DFT results

compound, symmetry, functional, shear modulus [GPa], Young's modulus [GPa]
Cu₃HfO₁₁Ta₃, Cc, r2SCAN+U, 47, 130
BeMgS₂, I-42d, DFT-r2SCAN, 36, 93
FeGa2N3, I-4m2, DFT-r2SCAN, 93, 239
Cs2PbGe, C2, r2SCAN+rVV10, 5, 14
NaSbSe₂, R-3m, DFT-r2SCAN, 25, 62
FeSbO3, Pnma, r2SCAN+U, 73, 190
CoNaO₂, Pna2₁, r2SCAN+U, 24, 61
Mg2Sn2As3P, C2, r2SCAN+rVV10, 26, 67
Al₂Ru, P6₂22, DFT-r2SCAN, 114, 283
Cu4SiS5, I-4, DFT-r2SCAN, 30, 82
CoNi₇Si₈, P-1, DFT-r2SCAN, 93, 238
ThTc3C, Pm-3m, r2SCAN+rVV10, 106, 276
AlBS₃, Cc, DFT-r2SCAN, 23, 57
InPSSi, R3m, r2SCAN+rVV10, 23, 56
BaO₄TlV, Pnma, DFT-r2SCAN, 18, 49
HfRaSe₃, Pnma, r2SCAN+rVV10, 15, 40